Compound, Symmetry, Functional, Formation energy per atom [eV per atom]
Pd3Cd, I4/mmm, r2SCAN, -0.3
Heusler HoPd2In, -, r2SCAN, -0.9